Computed values

Q: What does DFT-HSE06 give for monoclinic SnMgI4 (space group #12)?
A: The calculated monolayer band gap is 2.88 eV.

Q: What does PBE0 give for a silicon–oxygen divacancy in sinoite (disilicon dinitride oxide) (remark: v_O–v_Si(-3) may not be converged; v_O–v_Si(-4) may not be converged)?
A: The (3-/4-) CTL above the VBM is 6.01 eV.